## amorphous InGaZnO4, O atom (neighbours Zn at 1.94 Å (which has 3 O), Zn at 1.98 Å (4 O), Zn at 2.01 Å (3 O), Zn at 2.04 Å (5 O); 2.34 Å from the defect) at an O vacancy (charge +1; the missing O was bonded to 1 In, 1 Ga and 2 Zn; nearest metals Zn at 1.6 Å, Ga at 1.9 Å, Zn at 2.3 Å, In at 3.0 Å and Ga at 3.2 Å)
DFT (r2SCAN) results
remark: a learned potential made the glass; the structure isn't a minimum in HSE06; this form is never the stable one in HSE06
net s spin on the atom (in its PAW sphere): 0.008 electrons
net p spin on the atom (in its PAW sphere): 0.043 electrons